Within PBEsol, orthorhombic nickel germanide (space group #62) (MnP-type, b < a < c, uniaxial tension along [010], all other stress components relaxed) is found to have a true stress at 1% elongation of 1.07 GPa, a true stress at 2.5% elongation of 2.61 GPa, a true stress at 5% elongation of 5.10 GPa, a true stress at 7.5% elongation of 7.79 GPa, a true stress at 10% elongation of 10.0 GPa and a true stress at 12.5% elongation of 11.8 GPa.
Within RPBE, hexagonal zirconium (space group #194) (tensile loading in the [2-1-10] direction, uniaxial stress state) is found to have a true stress at 1% elongation of 0.93 GPa, a true stress at 2.5% elongation of 2.25 GPa, a true stress at 3.8% elongation of 2.96 GPa, a true stress at 4.4% elongation of 3.13 GPa, a true stress at 5% elongation of 3.18 GPa and a true stress at 5.6% elongation of 3.10 GPa.
Ordered Ga-for-In substitution (1 per 8 In sites) in indium phosphide (space group #216) (electrically neutral F-43m cell of In7GaP8, tensile test along [111], fully relaxed apart from the imposed strain) was studied in r2SCAN, where its true stress at 13.8% elongation equals 11.9 GPa, its true stress at 15% elongation equals 11.7 GPa and its true stress at 17.5% elongation equals 11.4 GPa.
orthorhombic Ag3Sn (space group #59) (D0a, b < c < a, uniaxial tension along [001], other stresses relaxed) was studied in RPBE (remark: past the first instability in r2SCAN), where its true stress at 17.5% elongation equals 3.66 GPa, its true stress at 20% elongation equals 3.80 GPa, its true stress at 22.5% elongation equals 3.85 GPa, its true stress at 25% elongation equals 3.83 GPa, its true stress at 27.5% elongation equals 3.83 GPa and its true stress at 30% elongation equals 3.56 GPa.
Ordered B-for-N substitution (1 per 8 N sites) in titanium nitride (space group #225) (neutral Ti8N7B cell of symmetry Fm-3m, in tension along [100], other stresses relaxed) was studied in RPBE, where its true stress at 15% elongation equals 25.8 GPa and its true stress at 17.5% elongation equals 25.2 GPa.
Within PBEsol, cubic trinickel silicide (space group #221) (L12-ordered, fully relaxed [111] tensile test) (remark: past the first instability in r2SCAN) is found to have a true stress at 25% elongation of 35.5 GPa, a true stress at 27.5% elongation of 35.1 GPa and a true stress at 30% elongation of 34.5 GPa.
Ordered La-for-W substitution (1 per 16 W sites) in tungsten (space group #229) (uncharged W15La ordered cell, symmetry Pm-3m, pulled along [100] under uniaxial stress) was studied in RPBE, where its true stress at 11.1% elongation equals 21.4 GPa, its true stress at 12.5% elongation equals 21.1 GPa and its true stress at 15% elongation equals 20.4 GPa.
Within PBEsol, Mo5Si3 (space group I4/mcm) (W5Si3-type structure, in tension along [100], other stresses relaxed) is found to have a true stress at 15% elongation of 25.3 GPa, a true stress at 17.5% elongation of 26.0 GPa, a true stress at 20% elongation of 25.9 GPa and a true stress at 22.5% elongation of 25.3 GPa.
tetragonal titanium dioxide (space group #141) (anatase-type lattice, tensile strain along [110] under uniaxial stress, other stresses relaxed) was studied in r2SCAN, where its true stress at 1% elongation equals 1.83 GPa, its true stress at 2.5% elongation equals 4.59 GPa and its true stress at 5% elongation equals 9.23 GPa.
tetragonal tantalum trialuminide (space group #139) (D0₂₂ type, tensile loading along [001] superimposed on 4 GPa hydrostatic pressure held fixed, remaining stresses relaxed, stress and strain referred to the pressurized reference state) was studied in PBEsol, where its true stress at 15% elongation equals 30.6 GPa.
Within r2SCAN, WC (space group P-6m2) (WC-type structure, under a constant hydrostatic pressure of 4 GPa, in tension along [2-1-10], other stresses relaxed, stress and strain counted from the hydrostatic state) is found to have a true stress at 15% elongation of 61.1 GPa, a true stress at 17.5% elongation of 65.6 GPa, a true stress at 20% elongation of 68.9 GPa, a true stress at 22.5% elongation of 70.3 GPa, a true stress at 25% elongation of 70.3 GPa and a true stress at 27.5% elongation of 69.7 GPa.
Within r2SCAN, AlSb (space group F-43m) (in tension along [111], other stresses relaxed) is found to have a true stress at 1% elongation of 0.99 GPa, a true stress at 2.5% elongation of 2.44 GPa, a true stress at 5% elongation of 4.73 GPa, a true stress at 7.5% elongation of 6.81 GPa, a true stress at 10% elongation of 8.57 GPa and a true stress at 12.5% elongation of 9.94 GPa.